manganese bromide (P6₃mc, hexagonal), 2D slab, 2 layers by HSE06 => conduction band minimum below the vacuum level 3.28 eV
Cu3Au-type Ni₃Sn, Pb_Sn, 1 in 8 by PBEsol => electronic DOS in a window of about ±0.4 eV centered on the Fermi energy 0.858 states/eV per atom
HfNi₆Sn (P4/mmm, tetragonal), V_Sn×, 32-atom cell, from the pure elements by SevenNet-l3i5 (machine-learned potential) => defect formation energy 2.50 eV
U₂Ni₂Sn (P4/mbm, tetragonal), (100)-oriented surface, 13.3 Å film by PBEsol => work function Φ 3.52 eV
TaSn₃S₆Se₂, V_S× (site 6 of 6) in a sheet, 36-atom cell by r2SCAN => vertical distance between the top and bottom atoms 3.626 Å, mean outward NN displacement Δr around the defect 0.297 Å, largest displacement of a host atom 0.602 Å
In₃PAs₂ (I-4m2, tetragonal) by PET-MAD-S 1.6+D3(BJ) (machine-learned potential) (remark: without LO-TO splitting) => highest-frequency Γ mode without LO–TO splitting 300 cm^-1
LaZn2As2, (10-11) film, about 10 Å thick (on the ordered crystal's own axes), with Ga for the outermost Zn by r2SCAN => work function Φ 3.48 eV
BaInAs (Pnma, orthorhombic) by SevenNet-0 (machine-learned potential) => V/N 33.4 Å^3/atom
Co₈Ge (I4/mmm, tetragonal), V_Co× (next to 11 Co and 1 Ge), 27-atom cell by r2SCAN+rVV10 => electronic DOS in a window of about ±0.4 eV centered on the Fermi energy 0.777 states/eV per atom, spin polarization P close to the Fermi level -63.15 %, total spin moment ms of the cell 40.91 μ_B, maximum local spin moment 1.917 μ_B
YSc₃Sb₄ (Cmmm, orthorhombic), Zr_Sc (site 1 of 2), 1 in 12 by PBEsol => substitution energy E_sub 0.53 eV
Zr₂Ti₃VC₆ (P4/mmm, tetragonal) by mBEEF => electronic DOS in a window of about ±0.4 eV centered on the Fermi energy 0.260 states/eV per atom
Y₇Ga₃N₂ (P2/m, monoclinic), Cd_Ga (16-fold site), 1 in 6 by PBEsol => electronic DOS in a window of about ±0.4 eV centered on the Fermi energy 0.535 states/eV per atom